DFT results

rhombohedral KAsF6 (R-3), [11-20] axis strained uniaxially by +3%; GW (G₀W₀@PBE); calculated lowest direct band-gap energy E_dir 9.754 eV
ordered Sc0.5In0.5N (P-3m1); PBEsol; calculated lowest direct band-gap energy E_dir 1.092 eV
TiHfBiKO6 (F-43m); LDA+U; calculated lowest direct band-gap energy E_dir 1.259 eV
Ti3SrBa2O9 (Pm); LDA; calculated lowest direct band-gap energy E_dir 2.273 eV
ordered TlGaSe0.5Te1.5 (Fmm2), uniaxial strain ∥ [100]: +1.5%, transverse dimensions constant; HSE06@PBE; calculated lowest direct band-gap energy E_dir 0.678 eV
YbGePCl (R3m); rev-vdW-DF2 (remark: 4f levels left out); calculated lowest direct band-gap energy E_dir 1.328 eV
ordered Sr0.5Ca0.5TiO3 (I4mm); PBEsol0; calculated lowest direct band-gap energy E_dir 4.240 eV
ordered AlAs0.5Sb0.5 (P3m1); GW (G₀W₀@PBEsol); calculated lowest direct band-gap energy E_dir 1.041 eV